{"formula": "BaSr2Al6", "sg": "P6/mmm", "xc": "DFT (r2SCAN)", "Im ε_inter at ħω = 3 eV": 13, "Im ε_inter at ħω = 5 eV": 5.7}